Task: estimate the r2SCAN result for Pd6PbSn (space group P4/mmm, no. 123).
Answer: crystal density 12.17 g/cm^3, energy relative to competing phases 0 meV atom⁻¹, atomisation energy per atom 4.24 eV atom⁻¹ and N(EF) 0.19 per eV per atom

Task: estimate the r²SCAN+U result for MnFeO3 (space group C2/m, no. 12).
Answer: crystal density 4.67 g/cm^3
Experiment gives MnFeO3 (bixbyite, Ia-3) a density of 4.945 g/cm³.